[r2SCAN] ZrW2AlC2 (zirconium tungsten aluminum carbide) (P63/mmc), on the lattice of ZrTa2AlC2 (remark: doubtful): phonon contribution to the basal-plane electrical resistivity at 300 K = 105.4 μΩ·cm, phonon resistivity ρph parallel to c at T = 300 K = 189.9 μΩ·cm, electron-phonon interaction constant lambda = 1.159, conduction-electron mean free path at 300 K = 1.371 nm
[r2SCAN] titanium diantimonide (P4/nmm): phonon contribution to the basal-plane electrical resistivity at 300 K = 40.42 μΩ·cm, phonon resistivity ρph parallel to c at T = 300 K = 312.3 μΩ·cm, electron-phonon interaction constant lambda = 0.534, conduction-electron mean free path at 300 K = 4.325 nm
[r2SCAN] Ti2GaN (titanium gallium nitride) (P63/mmc): phonon contribution to the basal-plane electrical resistivity at 300 K = 21.09 μΩ·cm, phonon resistivity ρph parallel to c at T = 300 K = 24.14 μΩ·cm, electron-phonon interaction constant lambda = 0.294, conduction-electron mean free path at 300 K = 7.583 nm
[r2SCAN] Ta-Ir-Pt-Ni compound TaIrPtNi (I-4m2): phonon contribution to the basal-plane electrical resistivity at 300 K = 20.01 μΩ·cm, phonon resistivity ρph parallel to c at T = 300 K = 11.06 μΩ·cm, electron-phonon interaction constant lambda = 0.283, conduction-electron mean free path at 300 K = 8.124 nm